First-principles data

We ran r2SCAN meta-GGA on Ru (#194) (under uniaxial strain perpendicular to (11-20), in-plane lattice parameters fixed) and found that its distance between the Ru-Ru neighbours that the load stretches most (at 0% tensile strain) is 2.704 Å, its distance between the Ru-Ru neighbours that the load stretches most (at 1.2% tensile strain) is 2.737 Å, its distance between the Ru-Ru neighbours that the load stretches most (at 3% tensile strain) is 2.785 Å, its distance between the Ru-Ru neighbours that the load stretches most (at 6% tensile strain) is 2.866 Å and its distance between the Ru-Ru neighbours that the load stretches most (at 9% tensile strain) is 2.948 Å. We ran r2SCAN meta-GGA on AlRu (#221) (uniaxial tension along [100] superimposed on a constant hydrostatic pressure of 4 GPa, other stress components relaxed, stress and strain relative to the hydrostatic state) and found that its distance between the Ru-Ru neighbours that the load stretches most (at 0% tensile strain) is 2.964 Å, its distance between the Ru-Ru neighbours that the load stretches most (at 1% tensile strain) is 2.993 Å, its distance between the Ru-Ru neighbours that the load stretches most (at 2.5% tensile strain) is 3.038 Å, its distance between the Ru-Ru neighbours that the load stretches most (at 5% tensile strain) is 3.112 Å, its distance between the Ru-Ru neighbours that the load stretches most (at 7.5% tensile strain) is 3.186 Å and its distance between the Ru-Ru neighbours that the load stretches most (at 10% tensile strain) is 3.260 Å.